Computed values

| Crystal | Space group | Case | Method | Remark | Result |
|---|---|---|---|---|---|
| Pd2Sn4Sb(0001) slab | R-3m | 9.5 Å thick film | SevenNet-0 (machine-learned potential) | - | surface energy 0.44 J/m2 |
| Au3Cu13 | Amm2 | - | r2SCAN+D3(BJ) | - | density of states within about 0.4 eV of the Fermi level 0.277 states/eV per atom |
| ZrSnPtS6 | Cm | neutral Vac_Zr defect, 36-atom supercell | SCAN+rVV10 | - | net spin moment of the cell 0.003 μB; largest spin moment on one atom 0.000 μB |
| CaAu2In | P6_3/mmc | Zn_In defect, 1 out of 8 | r2SCAN | - | density of states within about 0.4 eV of the Fermi level 0.377 states/eV per atom |
| MgV4S8(001) slab | F-43m | 4.9 Å thick film | PBEsol | - | mean distance to the nearest neighbour 2.273 Å; distance between the film's outermost nuclei 3.002 Å; shortest distance between two atoms 2.220 Å |
| Sc6Ir5Pt | Cmmm | - | r2SCAN | - | formation energy -1.16 eV/atom |
| K2Na2PbO4 | C2/m | - | r2SCAN | - | theoretical band gap 1.45 eV |
| BaPd2Sn2(100) slab | P4/nmm | 7.1 Å thick film | r2SCAN | - | mean distance to the nearest neighbour 2.811 Å; distance between the film's outermost nuclei 5.092 Å; shortest distance between two atoms 2.576 Å |
| Ni3In | P6_3/mmc | Al_In defect, 1 out of 6 | HSE06 | doubtful | net spin moment of the cell 10.6 μB |
| AgCuSn(110) slab | F-43m | 6.4 Å thick film | PBEsol | doubtful | work function 4.46 eV |
| Al5Sb3Te3 | Pm | - | r2SCAN+rVV10 | - | theoretical widest gap near the Fermi level 1.173 eV; theoretical gap between filled and empty levels 1.173 eV |
| MgCdS2 | Cm | - | PBEsol | - | volume 23.6 Å³/atom |
| MgBiO3 | R-3 | - | PBEsol | - | bulk modulus 124 GPa |
| TaIrCoAl | R3m | neutral Ir vacancy, 32-atom cell | PBEsol+DMFT | - | largest lasting moment of a d shell in the paramagnet 1.467 μB; largest instantaneous moment of a d shell 1.849 μB |
| hexagonal K3Bi | P6_3/mmc | S_Bi defect, 1 out of 6 | HSE06 | - | largest spin moment on one atom 0.018 μB |
| LaY3As4 | Cmmm | neutral As_i defect, 48-atom cell, chemical potentials of the pure elements | PET-OMAD-S (machine-learned potential) | - | formation energy 2.34 eV |
| In3Se2S2(010) slab | C2/m | 5.8 Å thick film | r2SCAN+D3(BJ)-ATM | - | density of states within about 0.2 eV of the Fermi level 0.268 states/eV per atom |
| ScBi2SbSe6 | Cm | sheet, 1 layer | r2SCAN | - | hole mass (harmonic mean over directions) 0.693 m_e |
| Ca2RuAlO6 | Fm-3m | - | LDA (VWN) | not the ground state | density of states within about 0.4 eV of the Fermi level 0.471 states/eV per atom; spin polarisation near the Fermi level -0.87 %; largest spin moment on one atom 0.533 μB |
| InAlS3 | Cmc2_1 | sheet, 2L | HISS | - | theoretical band gap 3.76 eV |
| ZrNbNiP | P2_1/m | - | PET-OMat-S (machine-learned potential) | - | formation energy -0.86 eV/atom |
| A15 Cr | - | Nb_Cr defect (14-fold site), 1 out of 32 | r2SCAN | - | substitution energy 0.78 eV |
| CaRhSi | P4/nmm | (101) surface, 14.0 Å film | HSE06 | doubtful: it includes the strain energy of another functional's geometry | surface energy 1.23 J/m2 |
| HfZrCN(11-20) slab | P3m1 | 6.4 Å thick film | PBEsol | - | work function 3.49 eV |